Computed values

Ba2ZrSnO6 in P4/mmm, uniaxial [100] strain of -0.5% by rigid-ion Morse (force field) -> volume 14.4 Å³/atom
GeTiO4 in P-421m by PBE -> hole mass (harmonic mean over directions) 1.734 m_e
A15 vanadium-gallium by PBEsol (remark: doubtful: it includes the strain energy of another functional's geometry) -> formation energy -0.19 eV/atom
TiNbCSi in R3m by LDA -> density of states within about 0.2 eV of the Fermi level 0.620 states/eV per atom, mean Fermi velocity 4.036 10⁵ m/s